When a neutral Mo vacancy (site 2 of 2) in Mo2VReS8 (space group Pmm2) (24-atom cell, from the pure elements) is calculated with optB88-vdW, the energy of formation is 5.27 eV.
When a neutral Te interstitial in Mo3S4SeTe (space group Cm) (27-atom cell, from the pure elements) is calculated with optB88-vdW (remark: doubtful: it includes the strain energy of another functional's geometry), the energy of formation is 5.65 eV.